Task: estimate the PBEsol+DMFT result for IrRhAu4Zn10 in Cmmm, orthorhombic.
Answer: largest long-lived d-shell local moment in the paramagnetic state 0.038 μ_B, maximum short-time (τ = 0) d-shell moment 0.982 μ_B and m*/m_band 1.010

Q: What does PBEsol give for a neutral Ni-on-Sn antisite defect in Sc5Ni2Sn in Fmmm, orthorhombic (supercell size: 32 atoms)?
A: The density of states N(E) averaged over approximately EF ± 0.4 eV is 1.185 states/eV per atom.

Task: estimate the LDA result for Ti2GaC MAX phase(10-10) (film thickness 7.9 Å).
Answer: electron work function 3.92 eV

Task: estimate the EV93 result for a two-dimensional (2D) nanosheet of TiSn4S9Se in Cm, monoclinic (2-layer slab).
Answer: E_vac − E_CBM 5.28 eV

Task: estimate the r²SCAN result for LaZr8(001) in I4/mmm, tetragonal (film thickness 4.5 Å).
Answer: electron work function 3.59 eV

Q: What does PBEsol give for magnesium tin nitride in I-42d, tetragonal?
A: The lowest optical-branch frequency at the BZ center (negative for an imaginary mode) is 161.9 cm-1.

Task: estimate the PBEsol result for Hf2Ir5Pt in Pbam, orthorhombic.
Answer: density of states N(E) averaged over approximately EF ± 0.4 eV 0.593 states/eV per atom

Task: estimate the rVV10 result for Bi substituting for S (site 2 of 6) in NbWS3Se in P3m1 (1 in 24).
Answer: density of states N(E) averaged over approximately EF ± 0.4 eV 0.474 states/eV per atom

Task: estimate the HSE06 result for Hf at the La position in La2Zn3Al6 in P31m, trigonal (1-in-6 replacement).
Answer: density of states N(E) averaged over approximately EF ± 0.4 eV 0.214 states/eV per atom

Q: What does PBEsol give for Cr2AgS4(001) in C2/m, monoclinic (film thickness 5.3 Å) (remark: doubtful)?
A: The largest local magnetic moment (spin contribution) is 0.226 μ_B.

Q: What does EAM (force field) give for Mo5Ag in P2/m?
A: The mean atomic volume is 16.1 A^3/atom.

Task: estimate the r²SCAN result for a neutral Ti-on-Al antisite defect (site 2 of 2) in Sc12TiAl3 in P4/mmm, tetragonal (supercell size: 32 atoms).
Answer: mean outward displacement of first-shell atoms from the defect site -0.010 angstrom and largest displacement magnitude among host-lattice atoms 0.049 angstrom

Task: estimate the r²SCAN result for Re at the Al position in silver aluminate in P63/mmc, hexagonal (1-in-8 replacement) (remark: doubtful: the moment doesn't fit the electron count, so bands are partly filled on this k-mesh).
Answer: theoretical largest energy gap near the Fermi level 0.710 eV and theoretical electronic gap between occupied and empty levels 0.000 eV
In experiments on undoped AgAlO2 (β, cristobalite type), the band gap is 2.83 eV.

Task: estimate the PBEsol result for ordered HgSe0.2Te0.8 in I-4, tetragonal.
Answer: compression modulus 44 GPa

Task: estimate the PBEsol result for Ti2Mo6Al in C2/m, monoclinic.
Answer: mean atomic volume 15.3 A^3/atom

Task: estimate the LDA result for Cd substituting for Y in fergusonite YNbO4 in C2/c (1 in 4) (remark: doubtful: it includes the strain energy of another functional's geometry).
Answer: substitutional energy 9.39 eV

Q: What does SOGGA11 give for BaV3O8 in P21/m?
A: The largest local magnetic moment (spin contribution) is 0.769 μ_B.

Q: What does r²SCAN+SOC give for HfNbCSn in P-3m1?
A: The density of states N(E) averaged over approximately EF ± 0.2 eV is 0.336 states/eV per atom.

Task: estimate the PET-MAD-S 1.6 (machine-learned potential) result for SnPbGe5Se5Te2 in Imm2.
Answer: formation energy per atom -0.19 eV atom⁻¹

Task: estimate the PBEsol result for Mo substituting for Cu in CaCuO2 in P4/mmm (1 in 8).
Answer: substitutional energy -1.34 eV

Q: What does r²SCAN+D3(BJ)-ATM give for AuAg14Zn in Amm2, orthorhombic?
A: The density of states N(E) averaged over approximately EF ± 0.4 eV is 0.240 states/eV per atom.

Q: What does vdW-DF3-opt1 give for a neutral Au vacancy defect (12-fold site) in Au6Cu in P4/mmm, tetragonal (Cu-rich limit, 28-atom supercell) (remark: doubtful: it includes the strain energy of another functional's geometry)?
A: The energy of formation is 0.77 eV.

Task: estimate the r²SCAN result for the (100) surface of YbCu2Si2 in I4/mmm (5.9 Å film) (remark: doubtful).
Answer: surface energy 1.63 J m-2

Task: estimate the PBEsol result for Mo substituting for Ti in ilmenite-type ZnTiO3 in R-3 (1 in 8).
Answer: substitutional energy 4.75 eV